Task: estimate the r²SCAN, under hydrostatic pressure result for CoO(OH) (space group Pmn21).
Answer: bulk modulus under hydrostatic pressure 228 GPa

Task: estimate the r²SCAN, under hydrostatic pressure result for MoIr$_2$O$_6$ (space group No. 149).
Answer: bulk modulus under hydrostatic pressure 271 GPa

Q: What does r²SCAN+rVV10, under hydrostatic pressure give for TcAgO$_4$ (space group No. 121)?
A: The bulk modulus under hydrostatic pressure is 41 GPa.

Task: estimate the r²SCAN+rVV10, under hydrostatic pressure result for ZnLi$_2$GeSe$_4$ (space group No. 82).
Answer: bulk modulus under hydrostatic pressure 40 GPa

Q: What does r²SCAN+rVV10, under hydrostatic pressure give for Pb$_3$Ag$_2$Se$_4$ (space group No. 166)?
A: The bulk modulus under hydrostatic pressure is 59 GPa.

Q: What does r²SCAN+rVV10, under hydrostatic pressure give for PtCu$_2$Cl$_6$ (space group No. 12)?
A: The bulk modulus under hydrostatic pressure is 16 GPa.

Q: What does r²SCAN, under hydrostatic pressure give for MnTc$_2$B$_3$ (space group No. 63)?
A: The bulk modulus under hydrostatic pressure is 292 GPa.

Q: What does r²SCAN+rVV10, under hydrostatic pressure give for CsSi2O3N (space group Imma)?
A: The bulk modulus under hydrostatic pressure is 52 GPa.

Q: What does r²SCAN, under hydrostatic pressure give for MgYCsTe$_2$Se (space group No. 63)?
A: The bulk modulus under hydrostatic pressure is 20 GPa.

Q: What does r²SCAN+rVV10, under hydrostatic pressure give for CuMn$_3$Y$_2$ (space group No. 166)?
A: The bulk modulus under hydrostatic pressure is 63 GPa.

Q: What does r²SCAN, under hydrostatic pressure give for Cs2PbHgF6 (space group Fm-3m)?
A: The bulk modulus under hydrostatic pressure is 15 GPa.

Task: estimate the r²SCAN+rVV10, under hydrostatic pressure result for LiVF4 (space group I41md).
Answer: bulk modulus under hydrostatic pressure 80 GPa

Q: What does r²SCAN, under hydrostatic pressure give for K2NiF4-type MnSr$_2$O$_4$?
A: The bulk modulus under hydrostatic pressure is 139 GPa.

Task: estimate the r²SCAN+rVV10, under hydrostatic pressure result for cesium hydrogen sulfate (space group P2₁, No. 4).
Answer: bulk modulus under hydrostatic pressure 21 GPa

Q: What does r²SCAN, under hydrostatic pressure give for TiAlCsO$_4$ (space group No. 216)?
A: The bulk modulus under hydrostatic pressure is 98 GPa.

Task: estimate the r²SCAN+rVV10, under hydrostatic pressure result for K3SbS4 (space group Cmc21).
Answer: bulk modulus under hydrostatic pressure 19 GPa

Task: estimate the r²SCAN+rVV10, under hydrostatic pressure result for Tl$_2$ZrB$_2$O$_6$ (space group No. 166).
Answer: bulk modulus under hydrostatic pressure 47 GPa

Q: What does r²SCAN+rVV10, under hydrostatic pressure give for HgPb$_2$Cl$_6$ (space group No. 2)?
A: The bulk modulus under hydrostatic pressure is 17 GPa.

Task: estimate the r²SCAN, under hydrostatic pressure result for Pt$_2$CeSi (space group No. 63).
Answer: bulk modulus under hydrostatic pressure 126 GPa